First-principles data

We ran rev-vdW-DF2 on Zr2TiWSi4 [Pm] (remark: doubtful: it includes the strain energy of another functional's geometry) and found that its heat of formation is -0.60 eV atom⁻¹.
We ran LDA on tetragonal Ca$_2$MgNi$_4$Al$_3$ [No. 115] (remark: doubtful: it includes the strain energy of another functional's geometry) and found that its heat of formation is -0.34 eV atom⁻¹.
When rhombohedral RbHg$_4$P$_3$ [No. 166] is calculated with r²SCAN, the heat of formation is 0.03 eV atom⁻¹.
We ran r²SCAN on trigonal LaIrSbO$_6$ [No. 162] and found that its heat of formation is -1.99 eV atom⁻¹.
When hexagonal YZr$_8$ [No. 191] is calculated with r²SCAN, the heat of formation is 0.01 eV atom⁻¹.
When orthorhombic La$_2$AgAuGa$_4$ [No. 38] is calculated with GGA-PBEsol, the heat of formation is -0.62 eV atom⁻¹.
When rhombohedral Ag$_2$HfCl$_6$ [No. 148] is calculated with HSE06+D3(BJ), the heat of formation is -1.40 eV atom⁻¹.
We ran GGA-PBEsol on monoclinic Sc$_4$SnTe$_4$ [No. 12] and found that its heat of formation is -1.10 eV atom⁻¹.